DFT results

Within HSE06@PBE, BaPbHf2O6 (P4/mmm) (at 7.5 GPa) is found to have a computed band gap of 5.00 eV. Within rVV10, ordered W0.75Mo0.25Se2 (P-6m2) is found to have a volume of 21.4 Å³ per atom. Within r²SCAN, In2GaAlN4 (Cm) is found to have a hole mass (harmonic mean over directions) of 0.323 m_e. Within WC, Ir2Ni2SiGe3 (Pm) (at 16 GPa) (remark: doubtful: the k-mesh, or the interpolation on it, may be too coarse) is found to have a density of states within about 0.2 eV of the Fermi level of 0.350 states/eV per atom.